{"formula": "Pd4Pt2ZrHf", "sg": "P4/mmm", "xc": "DFT (PBEsol)", "average DOS within approximately ±0.2 eV of the Fermi level [states/eV per atom]": 0.246}
{"formula": "Sc3C2", "sg": "R-3m", "case": "at p = 5 GPa", "xc": "SCAN+rVV10", "average DOS within approximately ±0.2 eV of the Fermi level [states/eV per atom]": 0.332}
{"formula": "SiO2", "sg": "I41/amd", "case": "ε = +1% along [100], all other strain components zero", "xc": "DFT (r2SCAN)", "theoretical energy gap [eV]": 6.47, "lab value": "unstrained SiO2 (amorphous): band gap = 8.9 eV (approximate)"}
{"formula": "Ni4Ta3", "sg": "I4/mmm", "case": "(110) biaxial strain, ε = -0.8%", "xc": "DFT (PBEsol)", "atomic volume [A^3/atom]": 13.4}
{"formula": "Pt2Zr3Si4", "sg": "C2/m", "xc": "DFT (r2SCAN)", "average Pt-site bond length (4 nearest neighbors) [Å]": 2.433}
{"formula": "VMgO3", "sg": "Cmcm", "case": "-3% equibiaxial strain in (010), other strain components zero", "xc": "LDA+U", "hole effective mass (harmonic mean over directions) [m₀]": 6.820, "highest spin magnetic moment among all atomic sites [μ_B]": 1.033}
{"formula": "AuV2", "sg": "C2/m", "xc": "DFT (r2SCAN)", "average DOS within approximately ±0.2 eV of the Fermi level [states/eV per atom]": 0.941, "arithmetic mean of the Voigt and Reuss shear moduli [GPa]": 60.49, "isotropic Young's modulus in the Voigt–Reuss–Hill (VRH) scheme [GPa]": 163.6, "isotropic Poisson ratio (VRH)": 0.352, "aggregate compressional wave velocity VP [km s⁻¹]": 4.836, "transverse wave speed cT in a polycrystalline solid [km s⁻¹]": 2.311}
{"formula": "In2Al3As4Bi", "sg": "I-4m2", "xc": "DFT (PBEsol)", "heat of formation [eV per atom]": -0.20}